First-principles data

1. SnAlCuSe₄ (Imma): DFT-HSE06 conduction-band effective mass 0.15 m0
2. C₁₀H₆Se₂ (P1̄): HSE06+D3 conduction-band effective mass 1.42 m0
3. BTe (Fmm2), +2.25% shear strain between [010] and [100]: DFT-HSE06 (remark: doubtful) conduction-band effective mass 0.36 m0
4. AlPSnS (P3m1): rSCAN conduction-band effective mass 0.54 m0